Task: estimate the HSE06 on r2SCAN geometries result for β-phase Ga₂O₃ (C2/m) at a doping level of 1.6×10²¹ cm⁻³ (Te substituting for 4.17% of the Ga atoms) (neutral dopants periodically arranged on C_s sites with 6-fold oxygen coordination, undoped lattice constants from r2SCAN, SOC omitted) (remark: not checked against measurements; another form is close in energy, and other methods may prefer it).
Answer: calculated mean in-gap impurity-band position ⟨E_IB⟩ − E_VBM (minority spin) 1.58 eV, calculated onset of the impurity band in the gap (minority spin, VBM set to zero) 1.32 eV, calculated upper limit of the minority-spin band of impurity gap states above the valence-band maximum (VBM) 1.67 eV, minority-spin in-gap impurity band filling 100 %, Te site-projected character of the minority-spin impurity band (IB) within the bandgap 27 % and contribution of the atoms neighboring Te to the minority-spin in-gap impurity band 60 %

Q: What does TASK on r2SCAN geometries give for GaAlAs2 (P-4m2) with C on 6.25% of the Al sites (6.8×10²⁰ cm⁻³) (ordered alloy, periodic array of neutral dopants, at the undoped r2SCAN lattice, no spin-orbit coupling) (remark: not checked against measurements)?
A: The calculated mean in-gap impurity-band position ⟨E_IB⟩ − E_VBM (minority spin) is 1.67 eV, the calculated onset of the impurity band in the gap (minority spin, VBM set to zero) is 1.39 eV, the calculated upper limit of the minority-spin band of impurity gap states above the valence-band maximum (VBM) is 1.76 eV, the minority-spin in-gap impurity band filling is 2 %, the C site-projected character of the minority-spin impurity band (IB) within the bandgap is 22 % and the contribution of the atoms neighboring C to the minority-spin in-gap impurity band is 38 %.